According to LDA, Sn3S4Se2 (P-3m1) (+1.5% biaxial strain in the (0001) plane) has an average electron effective mass of 0.32 m_e.
At the optB88-vdW level, tetragonal BiOBr ([100] axis strained uniaxially by -0.75%) shows an average electron effective mass of 0.36 m_e.
According to r²SCAN+rVV10, Sn<sub>2</sub>BiTaO<sub>6</sub> (Pmm2, orthorhombic) has an average electron effective mass of 0.64 m_e.
At the r²SCAN+rVV10 level, Cr<sub>2</sub>GeO<sub>4</sub>F<sub>2</sub> (Pnma, orthorhombic) (constrained to the V<sub>2</sub>GeO<sub>4</sub>F<sub>2</sub> lattice) shows an average electron effective mass of 1.45 m_e.